Calculated properties

When the homogeneous gas reaction in which ZrH₂F₂ and AlH₃ swap ligands to yield ZrH₃F and AlH₂F is calculated with PW6B95-D3(BJ)//ωB97X-D3(BJ) (remark: not checked against measurements), the enthalpy of reaction at 298 K is 53.7 kJ mol⁻¹. We ran r2SCAN-D4//ωB97X-D3(BJ) on the homogeneous gas reaction in which RuH₂(O)F₂ and AlH₃ swap ligands to yield RuH₃(O)F and AlH₂F (remark: not checked against measurements; a species has a lower, rearranged form) and found that its enthalpy of reaction at 298 K is -205.2 kJ mol⁻¹. We ran ωB97M-V//ωB97X-D3(BJ) on the gas-phase ligand exchange Ir(acac)(cod) + AlI3 → Ir(cod)I + Al(acac)I2 (acac: acetylacetonate, cod: 1,5-cyclooctadiene) (remark: not checked against measurements) and found that its enthalpy of reaction at 298 K is -93.1 kJ mol⁻¹, its free enthalpy of reaction ΔrG at 100 °C and 1 bar is -99.9 kJ mol⁻¹, its free enthalpy of reaction ΔrG at 200 °C and 1 bar is -101.5 kJ mol⁻¹, its free enthalpy of reaction ΔrG at 300 °C and 1 bar is -103.0 kJ mol⁻¹ and its free enthalpy of reaction ΔrG at 400 °C and 1 bar is -104.5 kJ mol⁻¹. We ran PBE0-D3(BJ)//ωB97X-D3(BJ) on the protonolysis reaction TiBr₃I(g) + HI(g) → TiBr₂I₂(g) + HBr(g) (remark: the same calculation in ωB97M-V missed its lab check on transition metals' reaction enthalpies) and found that its enthalpy of reaction at 298 K is 8.6 kJ mol⁻¹. When the gas-phase proton-transfer ligand exchange between CuI and CH₃CH(CH₃)OH forming Cu(CH₃CH(CH₃)O) + HI is calculated with ωB97M-V//ωB97X-D3(BJ) (remark: this method missed its lab check on transition metals' reaction enthalpies), the enthalpy of reaction at 298 K is 162.9 kJ mol⁻¹, the free enthalpy of reaction ΔrG at 100 °C and 1 bar is 168.3 kJ mol⁻¹, the free enthalpy of reaction ΔrG at 200 °C and 1 bar is 170.1 kJ mol⁻¹, the free enthalpy of reaction ΔrG at 300 °C and 1 bar is 171.9 kJ mol⁻¹ and the free enthalpy of reaction ΔrG at 400 °C and 1 bar is 173.7 kJ mol⁻¹. We ran CCSD(T)//ωB97X-D3(BJ) on the protonolysis reaction SiH(CH₃)₃(g) + PH₃(g) → CH₃Si(CH₃)₂PH₂(g) + H₂(g) and found that its enthalpy of reaction at 298 K is -9.7 kJ mol⁻¹. When the gas-phase protolysis Ta(OH)I4 + H2O → Ta(OH)2I3 + HI is calculated with r2SCAN-D4//ωB97X-D3(BJ) (remark: the same calculation in ωB97M-V missed its lab check on transition metals' reaction enthalpies), the enthalpy of reaction at 298 K is -35.0 kJ mol⁻¹. We ran ωB97M-V//PBE0-D3(BJ) on the gas-phase reaction CHCCHCCO → CHCCCCO + H and found that its reaction enthalpy at 298 K is 346.3 kJ mol⁻¹. We ran PW6B95-D3(BJ)//ωB97X-D3(BJ) on the protonolysis reaction TaF₅(g) + CH₃CH₂OH(g) → Ta(CH₃CH₂O)F₄(g) + HF(g) (remark: the same calculation in ωB97M-V missed its lab check on transition metals' reaction enthalpies) and found that its enthalpy of reaction at 298 K is 1.1 kJ mol⁻¹. We ran PBE0-D3(BJ)//ωB97X-D3(BJ) on the gas-phase reaction CoCp2 + Si(OH)3(Si(OH)3) → Co(Si(OH)3)Cp + Si(OH)3(cyclo[CHCHCHCHCH]) (second reactant: a molecular model of an oxygen vacancy, which is an Si-Si bond; surface modeled: silica) (remark: not checked against measurements; a ground state's spin is unsure) and found that its enthalpy of reaction at 298 K is 103.4 kJ mol⁻¹. When the gas-phase reaction CH2CHNCCH2 → CH2CN + CH2CH is calculated with PBE0-D3(BJ) (remark: not checked against measurements), the reaction enthalpy at 298 K is 290.0 kJ mol⁻¹ and the ΔS_rxn (298 K, 1 bar) is 177 J/(mol K). When the gas-phase ligand exchange Al(CH3)2Cl + Si(CH3)3(N(CH3)2) → Al(N(CH3)2)(CH3)2 + SiCl(CH3)3 is calculated with CCSD(T)//ωB97X-D3(BJ) (remark: not checked against measurements), the enthalpy of reaction at 298 K is 18.9 kJ mol⁻¹. We ran PBE0-D3(BJ)//ωB97X-D3(BJ) on the homogeneous gas reaction in which SiH(CH₃)₃ and SiCl(CH₃)₃ swap ligands to yield SiHCl(CH₃)₂ and Si(CH₃)₄ (remark: not checked against measurements) and found that its enthalpy of reaction at 298 K is 6.4 kJ mol⁻¹. We ran PW6B95-D3(BJ)//ωB97X-D3(BJ) on the gas-phase oxidative addition CuCp + SiH2Cl2 → CuH(SiHCl2)Cp (remark: the same calculation in ωB97M-V missed its lab check on transition metals' reaction enthalpies; a species has a lower, rearranged form; a species is a high-lying triplet, not what would really form) and found that its enthalpy of reaction at 298 K is 148.1 kJ mol⁻¹. When the gas-phase protolysis NbI5 + (CH3)2NNH2 → Nb(CH3N(CH3)NH)I4 + HI is calculated with ωB97M-V//ωB97X-D3(BJ) (remark: this method missed its lab check on transition metals' reaction enthalpies), the enthalpy of reaction at 298 K is -60.9 kJ mol⁻¹, the free enthalpy of reaction ΔrG at 100 °C and 1 bar is -50.3 kJ mol⁻¹, the free enthalpy of reaction ΔrG at 200 °C and 1 bar is -47.8 kJ mol⁻¹, the free enthalpy of reaction ΔrG at 300 °C and 1 bar is -45.6 kJ mol⁻¹ and the free enthalpy of reaction ΔrG at 400 °C and 1 bar is -43.6 kJ mol⁻¹. When the gas-phase ligand exchange SiH2I2 + SiH2I2 → SiHI3 + SiH3I is calculated with PBE0-D3(BJ)//ωB97X-D3(BJ) (remark: not checked against measurements), the enthalpy of reaction at 298 K is 0.8 kJ mol⁻¹. When the gas-phase protonolysis Ti(N(CH₃)₂)4 + H₂O₂ → Ti(N(CH₃)₂)3(OOH) + HN(CH₃)₂ is calculated with PW6B95-D3(BJ)//ωB97X-D3(BJ) (remark: the same calculation in ωB97M-V missed its lab check on transition metals' reaction enthalpies), the enthalpy of reaction at 298 K is -70.4 kJ mol⁻¹. We ran ωB97M-V//ωB97X-D3(BJ) on the gas-phase oxidative addition Rh(EtCp)(CO) + H2S → RhH(EtCp)(SH)(CO) (remark: this method missed its lab check on transition metals' reaction enthalpies) and found that its enthalpy of reaction at 298 K is -151.1 kJ mol⁻¹, its free enthalpy of reaction ΔrG at 100 °C and 1 bar is -90.1 kJ mol⁻¹, its free enthalpy of reaction ΔrG at 200 °C and 1 bar is -73.5 kJ mol⁻¹, its free enthalpy of reaction ΔrG at 300 °C and 1 bar is -57.1 kJ mol⁻¹ and its free enthalpy of reaction ΔrG at 400 °C and 1 bar is -40.8 kJ mol⁻¹. When the gas-phase ligand exchange In(CH3)2F + Al(CH3)3 → In(CH3)3 + Al(CH3)2F is calculated with ωB97M-V//ωB97X-D3(BJ) (remark: not checked against measurements), the enthalpy of reaction at 298 K is -82.0 kJ mol⁻¹, the free enthalpy of reaction ΔrG at 100 °C and 1 bar is -86.9 kJ mol⁻¹, the free enthalpy of reaction ΔrG at 200 °C and 1 bar is -88.1 kJ mol⁻¹, the free enthalpy of reaction ΔrG at 300 °C and 1 bar is -89.4 kJ mol⁻¹ and the free enthalpy of reaction ΔrG at 400 °C and 1 bar is -90.5 kJ mol⁻¹. When the protonolysis reaction MoCl₃F(g) + HF(g) → MoCl₂F₂(g) + HCl(g) is calculated with CCSD(T)//ωB97X-D3(BJ) (remark: the same calculation in ωB97M-V missed its lab check on transition metals' reaction enthalpies), the enthalpy of reaction at 298 K is 19.4 kJ mol⁻¹. We ran PBE0-D3(BJ)//ωB97X-D3(BJ) on the gas-phase abstraction Rh(EtCp)(CO)2 + NH2 → Rh(cyclo[C(CH2CH2)CHCHCHCH])(CO)2 + NH3 (remark: the same calculation in ωB97M-V missed its lab check on transition metals' reaction enthalpies) and found that its enthalpy of reaction at 298 K is -25.8 kJ mol⁻¹. We ran ωB97M-V//ωB97X-D3(BJ) on the gas-phase metathesis VOCl₃ + SiH₃N(CH₃)₂ → VO(N(CH₃)₂)Cl₂ + SiH₃Cl (remark: not checked against measurements) and found that its enthalpy of reaction at 298 K is -62.7 kJ mol⁻¹, its free enthalpy of reaction ΔrG at 100 °C and 1 bar is -59.0 kJ mol⁻¹, its free enthalpy of reaction ΔrG at 200 °C and 1 bar is -57.8 kJ mol⁻¹, its free enthalpy of reaction ΔrG at 300 °C and 1 bar is -56.5 kJ mol⁻¹ and its free enthalpy of reaction ΔrG at 400 °C and 1 bar is -55.2 kJ mol⁻¹. We ran PBE0-D3(BJ)//ωB97X-D3(BJ) on the homogeneous gas reaction RhH(PF₃)₄ + NH₂ → Rh(PF₃)₄ + NH₃ (abstraction route) (remark: the same calculation in ωB97M-V missed its lab check on transition metals' reaction enthalpies) and found that its enthalpy of reaction at 298 K is -126.0 kJ mol⁻¹. We ran PBE0-D3(BJ)//ωB97X-D3(BJ) on the gas-phase protolysis Ti(CH3O)3F + CH3OH → Ti(CH3O)4 + HF (remark: the same calculation in ωB97M-V missed its lab check on transition metals' reaction enthalpies) and found that its enthalpy of reaction at 298 K is 45.8 kJ mol⁻¹.